Simulation summary

Task: estimate the PET-OMat-S (machine-learned potential) result for the (010) surface plane of BaNCSCl (space group P21/m, monoclinic) (4.6 Å film).
Answer: surface energy 0.2 J/m2

Q: What does rSCAN give for the (10-11) surface plane of calcium magnesium antimonide (CaMg2Sb2) (space group P-3m1, trigonal) (14.2 Å film) (remark: doubtful: it includes the strain energy of another functional's geometry)?
A: The surface energy is 0.8 J/m2.

Task: estimate the PBE+D4+U result for LaZn3Si2 (space group P6/mmm).
Answer: density of states within about 0.4 eV of the Fermi level 0.444 states/eV per atom

Task: estimate the GGA-PBE result for neutral magnesium on the cadmium site in magnesium cadmium sulfide (MgCdS2) (space group P3m1, trigonal) (36-atom cell).
Answer: theoretical widest gap near the Fermi level 2.039 eV and theoretical gap between filled and empty levels 2.039 eV

Task: estimate the r2SCAN+rVV10 result for neutral tungsten on the niobium site in WNbSe2Te2 (space group P3m1, trigonal) (24-atom cell) (remark: doubtful).
Answer: density of states within about 0.4 eV of the Fermi level 0.302 states/eV per atom

Q: What does GGA-PBE give for the (0001) surface plane of hcp Zn (14.8 Å film)?
A: The density of states within about 0.2 eV of the Fermi level is 0.202 states/eV per atom.

Q: What does GGA-PBEsol give for the (11-20) surface plane of silver indium telluride (AgInTe2) (space group R3m, rhombohedral) (7.0 Å film)?
A: The ionization potential is 5.0 eV.

Q: What does PET-MAD-S 1.6 (machine-learned potential) give for a neutral hafnium vacancy (6-fold site) in hafnium aluminum nitride (Hf4AlN3) (space group P63/mmc, hexagonal) (48-atom cell, from the pure elements)?
A: The formation energy is 1.9 eV.